Simulation summary

With r²SCAN, we obtain for alpha-PbO2-type SnO2 (space group Pbcn) (-2.25% uniaxial strain along [100]) a ΔE vs. the undeformed cell of 2.841 meV/atom and a uniaxial stress (+ tensile, − compressive) of -3.297 GPa.